First-principles data

Q: What does r²SCAN+rVV10 give for ordered SnSe₀.₅S₁.₅ in No. 166?
A: The elastic shear modulus is 21.0 GPa, the Young modulus is 52.2 GPa, the Poisson's ratio ν is 0.24, the calculated density is 4.71 g/cm3, the modulus of hydrostatic compression is 24.2 GPa and the universal elastic anisotropy index is 6.0.

Q: What does DFT-r2SCAN give for Sr2Ag3Ga in Pmm2?
A: The elastic shear modulus is 14.9 GPa, the Young modulus is 40.0 GPa, the Poisson's ratio ν is 0.34, the calculated density is 6.00 g/cm3, the modulus of hydrostatic compression is 37.4 GPa and the universal elastic anisotropy index is 0.58.

Task: estimate the DFT-r2SCAN result for MoFeAl intermetallic in No. 107.
Answer: elastic shear modulus 104 GPa, Young modulus 260 GPa, Poisson's ratio ν 0.25, calculated density 7.35 g/cm3, modulus of hydrostatic compression 173 GPa and universal elastic anisotropy index 1.1

Q: What does r²SCAN+rVV10 give for TiSiTe₆ in No. 12?
A: The elastic shear modulus is 15.8 GPa, the Young modulus is 39.2 GPa, the Poisson's ratio ν is 0.24, the calculated density is 5.96 g/cm3, the modulus of hydrostatic compression is 22.8 GPa and the universal elastic anisotropy index is 2.2.